compound & symmetry & theory & result & experiment \\
\hline
Y$_{2}$Ir$_{3}$Ge$_{4}$ & Cmce & r²SCAN & color coordinate L* 73; CIELAB a* 1; color parameter b* 2; C*$_{ab}$ 2 & - \\
Pd$_{3}$Au$_{3}$Al$_{2}$ & P-62m & r²SCAN & DOS at E$_{F}$ with SOC 0.42 per eV per atom & - \\
Li$_{4}$Pa$_{3}$PuS$_{8}$ & R-3m & r²SCAN & Pa 6d electron count per atom (filled states) 2.6; Pa 5f electron count per atom (filled states) 1.8; DOS-weighted average of E − E$_{VBM}$ over occupied Pa 5f states -1.41 eV; Pu 6d electron count per atom (filled states) 2.1; Pu 5f electron count per atom (filled states) 5.5; DOS-weighted average of E − E$_{VBM}$ over occupied Pu 5f states -0.92 eV & - \\
YRh$_{5}$Si$_{2}$ & Immm & r²SCAN & optical absorption per unit volume of a small spherical particle in water between 400 and 700 nm 15 μm²/μm³; optical absorption per unit volume of a small spherical particle in water between 700 and 1350 nm 4.7 μm²/μm³ & - \\
Gd$_{4}$NCl$_{5}$ & C2/m & r²SCAN & ΔE$_{f}$ -2.13 eV/atom & - \\
TiNb2Ga & P4/mmm & r²SCAN & average interband contribution to Im(ε) in the 800–2500 nm range 47 & - \\
La$_{3}$Ag$_{4}$Zn$_{2}$ & C2/m & r²SCAN & La 5d partial density of states at the Fermi level per eV per La atom 1.26; La 4f partial density of states at the Fermi level per eV per La atom 0.15; Ag 4d partial density of states at the Fermi level per eV per Ag atom 0.041; Zn 3d partial density of states at the Fermi level per eV per Zn atom 0.007 & - \\
K$_{6}$ZnO$_{4}$ & P6$_{3}$mc & r²SCAN & electric field gradient (EFG) V$_{zz}$ at zinc nuclei -0.52 ×10²¹ V/m²; (V$_{xx}$ − V$_{yy}$)/V$_{zz}$ at the Zn site 0.00; abs(C$_{Q}$) for Zn 1.55 MHz; highest NQR transition frequency for Zn 0.464 MHz & - \\
TbTmMgS$_{4}$ & Imma & r²SCAN & a-axis electron effective mass 0.45 m_0; m$_{e}$* along c 0.47 m_0; m$_{e}$* along b 0.48 m_0 & - \\
CaO & P6$_{3}$/mmc & r²SCAN & band gap pressure coefficient 41.1 meV/GPa; calculated band gap volume deformation potential -3.85 eV; calculated hydrostatic deformation potential of the lowest direct gap (dE/d ln V) -3.85 eV; modulus of hydrostatic compression 93.7 GPa & CaO (Fm-3m): bulk modulus = 117 GPa \\
Sc2ZrS3 & P63/mmc & r²SCAN & unscreened plasma frequency 2.65 eV; root mean square (RMS) electron velocity on the Fermi surface 3.52 ×10⁵ m/s; ρλ 27.2 ×10⁻¹⁶ Ω m²; smallest intraband plasma frequency 1.93 eV; maximum plasma frequency 2.95 eV; resistivity–mean free path product along the best axis 23.6 ×10⁻¹⁶ Ω m² & - \\
Ag$_{6}$TcF$_{12}$ & R-3 & r²SCAN & electric field gradient (EFG) V$_{zz}$ at silver nuclei 2.61 ×10²¹ V/m²; (V$_{xx}$ − V$_{yy}$)/V$_{zz}$ at the Ag site 0.04; electric field gradient (EFG) V$_{zz}$ at technetium nuclei 1.48 ×10²¹ V/m²; (V$_{xx}$ − V$_{yy}$)/V$_{zz}$ at the Tc site 0.00; abs(C$_{Q}$) for Tc 4.61 MHz; highest NQR transition frequency for Tc 0.768 MHz & - \\